{"formula": "Al₂SnN", "sg": "P6₃/mmc", "xc": "DFT-r2SCAN", "density ρ [g/cm3]": 5.116, "mean nearest-neighbour distance [angstrom]": 2.309, "lattice constant a [angstrom]": 2.976, "c [angstrom]": 15.81, "average nearest-neighbor distance at the 3-coordinate Al site [angstrom]": 2.087}
{"formula": "InAl₂BSb₄", "sg": "P-4m2", "xc": "DFT-r2SCAN", "density ρ [g/cm3]": 4.968, "mean nearest-neighbour distance [angstrom]": 2.585, "lattice constant a [angstrom]": 4.243, "c [angstrom]": 12.38, "average nearest-neighbor distance at the 4-coordinate Al site [angstrom]": 2.648}
{"formula": "ZrPt₆Ag", "sg": "Cmmm", "case": "Cmmm ordering", "xc": "DFT-r2SCAN", "density ρ [g/cm3]": 17.75, "mean nearest-neighbour distance [angstrom]": 2.804, "lattice constant a [angstrom]": 5.666, "cell length b [angstrom]": 16.96, "c [angstrom]": 7.997}
{"formula": "Y₄Sb₃Bi", "sg": "P2/c", "xc": "DFT-r2SCAN", "density ρ [g/cm3]": 6.359, "mean nearest-neighbour distance [angstrom]": 3.103, "lattice constant a [angstrom]": 7.641, "cell length b [angstrom]": 8.821, "c [angstrom]": 7.640, "cell angle beta (conventional cell) [deg]": 109.4}
{"formula": "L12 Pd3Sn", "sg": "Pm-3m", "case": "-3% biaxial strain in the (001) plane", "xc": "DFT-r2SCAN", "density ρ [g/cm3]": 11.66, "mean nearest-neighbour distance [angstrom]": 2.745, "shortest Sn–neighbor distance in the first coordination shell [angstrom]": 2.745, "first-shell Sn bond distance (max.) [angstrom]": 2.838, "strain perpendicular to the (001) plane [%]": 3.465}
{"formula": "YNbSe₄", "sg": "I4₁/a", "xc": "DFT-HSE06", "density ρ [g/cm3]": 5.256, "mean nearest-neighbour distance [angstrom]": 2.499, "lattice constant a [angstrom]": 6.559, "c [angstrom]": 14.62, "average Se-site bond length (first coordination sphere) [angstrom]": 2.408}
{"formula": "Hf₂P₃", "sg": "Cmcm", "xc": "DFT-r2SCAN", "density ρ [g/cm3]": 8.328, "mean nearest-neighbour distance [angstrom]": 2.481, "lattice constant a [angstrom]": 3.516, "cell length b [angstrom]": 29.36, "c [angstrom]": 3.477, "average P-site bond length (first coordination sphere) [angstrom]": 2.537}
{"formula": "Co₃Ge", "sg": "Pm-3m", "xc": "DFT-PBEsol", "density ρ [g/cm3]": 9.533, "mean nearest-neighbour distance [angstrom]": 2.486, "lattice constant a [angstrom]": 3.516, "average nearest-neighbor distance at the 12-coordinate Co site [angstrom]": 2.486}